Calculated properties

Task: estimate the r2SCAN+D3(BJ) result for a neutral Se vacancy (next to 1 Nb and 2 Ta) in TaNb2WSe8 in Pmm2 (24-atom cell).
Answer: average displacement of first-nearest-neighbor atoms away from the defect site 0.189 Å and greatest distance moved by any host atom 0.433 Å

Task: estimate the r2SCAN result for a neutral Ni vacancy (site 3 of 3) in WNi7 in P-6m2 (24-atom cell).
Answer: average displacement of first-nearest-neighbor atoms away from the defect site -0.028 Å and greatest distance moved by any host atom 0.060 Å

Task: estimate the r2SCAN result for a neutral Ti vacancy (site 2 of 2) in hexagonal Ti6ZnBi in P-6m2, hexagonal (supercell of 24 atoms).
Answer: average displacement of first-nearest-neighbor atoms away from the defect site -0.014 Å and greatest distance moved by any host atom 0.077 Å

Task: estimate the r2SCAN result for a neutral Ag vacancy (site 1 of 3) in trigonal Mg3AuAg2 in P-3m1, trigonal (supercell of 36 atoms).
Answer: average displacement of first-nearest-neighbor atoms away from the defect site -0.084 Å and greatest distance moved by any host atom 0.086 Å

Task: estimate the r2SCAN+D3(BJ) result for a neutral H vacancy in tetragonal PH4Br in P4/nmm, tetragonal (supercell of 48 atoms).
Answer: average displacement of first-nearest-neighbor atoms away from the defect site -0.179 Å and greatest distance moved by any host atom 0.585 Å

Task: estimate the r2SCAN result for neutral antisite Co on the Al sublattice (site 1 of 2) in orthorhombic IrCo5Al2 in Amm2, orthorhombic (supercell of 32 atoms).
Answer: average displacement of first-nearest-neighbor atoms away from the defect site -0.043 Å and greatest distance moved by any host atom 0.080 Å

Task: estimate the r2SCAN result for neutral antisite Zr on the Sc sublattice (9-fold site) in tetragonal Sc2Zr2BiAs in I4mm, tetragonal (supercell of 30 atoms).
Answer: average displacement of first-nearest-neighbor atoms away from the defect site 0.002 Å and greatest distance moved by any host atom 0.044 Å

Task: estimate the r2SCAN result for neutral antisite Pd on the Y sublattice (4-fold site) in tetragonal Y3Pd2 in P4/mbm, tetragonal (supercell of 30 atoms).
Answer: average displacement of first-nearest-neighbor atoms away from the defect site 0.095 Å and greatest distance moved by any host atom 0.265 Å

Q: What does HSE06 give for a neutral N vacancy (3-fold site) in NaHCN2 in Pbcm (40-atom cell)?
A: The average displacement of first-nearest-neighbor atoms away from the defect site is -0.212 Å and the greatest distance moved by any host atom is 1.098 Å.

Q: What does r2SCAN give for neutral antisite Pd on the Sb sublattice (5-fold site) in tetragonal La2Pd4Sb3As in P-4m2, tetragonal (supercell of 30 atoms)?
A: The average displacement of first-nearest-neighbor atoms away from the defect site is 0.122 Å and the greatest distance moved by any host atom is 0.231 Å.

Task: estimate the r2SCAN result for neutral antisite Zn on the Pt sublattice (4-fold site) in tetragonal Pt7ZnSi2 in I4/mmm, tetragonal (supercell of 30 atoms).
Answer: average displacement of first-nearest-neighbor atoms away from the defect site 0.101 Å and greatest distance moved by any host atom 0.120 Å

Q: What does r2SCAN give for a neutral As vacancy in hexagonal SrRhAs in P6_3/mmc, hexagonal (supercell of 24 atoms)?
A: The average displacement of first-nearest-neighbor atoms away from the defect site is 0.144 Å and the greatest distance moved by any host atom is 0.144 Å.